Simulation summary

At the r2SCAN+U level, CaCo(PO4)2 [C2/m] shows a Ca 3d PDOS at EF (states/eV/Ca atom) of 0.022, a Co 3d PDOS at EF (states/eV/Co atom) of 0.24, a P 3p PDOS at EF (states/eV/P atom) of 0.006 and an O 2p PDOS at EF (states/eV/O atom) of 0.34.
According to r²SCAN, LaMnRu [Imma] has a La 5d PDOS at EF (states/eV/La atom) of 0.48, a La 4f PDOS at EF (states/eV/La atom) of 0.087, a Mn 3d PDOS at EF (states/eV/Mn atom) of 0.44 and a Ru 4d PDOS at EF (states/eV/Ru atom) of 0.61.
According to r²SCAN, YPd4AuAl2 [#139] has an Y 4d PDOS at EF (states/eV/Y atom) of 0.21, a Pd 4d PDOS at EF (states/eV/Pd atom) of 0.13, an Au 5d PDOS at EF (states/eV/Au atom) of 0.049 and an Al 3p PDOS at EF (states/eV/Al atom) of 0.29.
According to r²SCAN, Nb2Ga [#140] has a Nb 4d PDOS at EF (states/eV/Nb atom) of 0.70, a Ga 4s PDOS at EF (states/eV/Ga atom) of 0.007 and a Ga 4p PDOS at EF (states/eV/Ga atom) of 0.096.
According to r²SCAN, Y3PdCu2 [P4/mmm] has an Y 4d PDOS at EF (states/eV/Y atom) of 0.83, a Pd 4d PDOS at EF (states/eV/Pd atom) of 0.22 and a Cu 3d PDOS at EF (states/eV/Cu atom) of 0.12.
At the r²SCAN level, Pd4AgB [#71] shows a Pd 4d PDOS at EF (states/eV/Pd atom) of 0.24, an Ag 4d PDOS at EF (states/eV/Ag atom) of 0.081 and a B 2p PDOS at EF (states/eV/B atom) of 0.22.
At the r²SCAN level, LaPt3In2 [Pnma] shows a La 5d PDOS at EF (states/eV/La atom) of 0.40, a La 4f PDOS at EF (states/eV/La atom) of 0.053, a Pt 5d PDOS at EF (states/eV/Pt atom) of 0.20, an In 5s PDOS at EF (states/eV/In atom) of 0.067 and an In 5p PDOS at EF (states/eV/In atom) of 0.28.
According to r²SCAN, ScRhGa [Pnma] has a Sc 3d PDOS at EF (states/eV/Sc atom) of 0.82, a Rh 4d PDOS at EF (states/eV/Rh atom) of 0.36, a Ga 4s PDOS at EF (states/eV/Ga atom) of 0.026 and a Ga 4p PDOS at EF (states/eV/Ga atom) of 0.62.